Compound, Space group, Case, Method, Remark, Result
ZrSn3S8 (zirconium tin sulfide), "C2/m, No. 12", -, LDA, doubtful: the gap is so narrow that the bands may be inverted, hole conductivity effective mass (directional harmonic mean) 0.561 m_e
B4Al4P6SbAs, "Imm2, No. 44", -, r²SCAN, doubtful: the gap is so narrow that the bands may be inverted, hole conductivity effective mass (directional harmonic mean) 0.287 m_e
MgIn2Se4, R-3m, "sheet, 1 layer", PBEsol+D3, -, hole conductivity effective mass (directional harmonic mean) 1.086 m_e
Al2GaF9 (aluminum gallium fluoride), "P-3m1, No. 164", -, LDA, doubtful, hole conductivity effective mass (directional harmonic mean) 2.218 m_e
Na2Zn2SiSe, "P4mm, No. 99", -, GGA-PBEsol, doubtful: the gap is so narrow that the bands may be inverted, hole conductivity effective mass (directional harmonic mean) 0.238 m_e
Sb2Te3, "R-3m, No. 166", "2D sheet, 3 layers", LDA, doubtful: the gap is so narrow that the bands may be inverted, hole conductivity effective mass (directional harmonic mean) 0.358 m_e
Al4SbAs3, "P-43m, No. 215", -, GGA-PBEsol, -, hole conductivity effective mass (directional harmonic mean) 0.196 m_e; G_Hill 36.03 GPa; VRH-averaged elastic modulus E 91.56 GPa; highest phonon frequency at q = 0 for the cell used in the calculation 382.0 cm⁻¹; ΔH_mix relative to AlAs (F-43m) and AlSb (F-43m) 27.39 meV/atom
BiSbSeTe2, "R3m, No. 160", -, PBE+D3(BJ), doubtful: the gap is so narrow that the bands may be inverted, hole conductivity effective mass (directional harmonic mean) 0.072 m_e
BiSbS3, P21/m, -, r²SCAN, doubtful, hole conductivity effective mass (directional harmonic mean) 0.404 m_e
ZnCd3TeSe2S, Cm, -, r²SCAN, -, hole conductivity effective mass (directional harmonic mean) 0.265 m_e; ΔH_mix relative to Zn4TeSe2S (P-42m) and Cd4TeSe2S (P-42m) 8.362 meV/atom
Cs2Li2Br3Cl, "P4mm, No. 99", -, revPBE+D3(BJ), -, hole conductivity effective mass (directional harmonic mean) 0.900 m_e; G_Hill 6.99 GPa; VRH-averaged elastic modulus E 18.19 GPa; highest phonon frequency at q = 0 for the cell used in the calculation 385.9 cm⁻¹; ΔH_mix relative to CsLiBr2 (P4/nmm) and CsLiCl2 (P4/nmm) 5.962 meV/atom; polycrystalline Poisson's ratio ν (Hill average) 0.300
LaY2H6F3, "R-3m, No. 166", -, revPBE, doubtful, hole conductivity effective mass (directional harmonic mean) 0.193 m_e
HfTeO5, "Pnma, No. 62", -, GGA-PBE, doubtful, hole conductivity effective mass (directional harmonic mean) 2.003 m_e
3R-MoS2, -, "2D sheet, 3 layers", rev-vdW-DF2, -, hole conductivity effective mass (directional harmonic mean) 0.806 m_e
TiSnGeSiO8, "P1, No. 1", -, r2SCAN+D3(BJ)-ATM, doubtful, hole conductivity effective mass (directional harmonic mean) 3.642 m_e
ScIn2AlO6 (scandium indium aluminum oxide), "R3, No. 146", -, LAK, doubtful, hole conductivity effective mass (directional harmonic mean) 2.779 m_e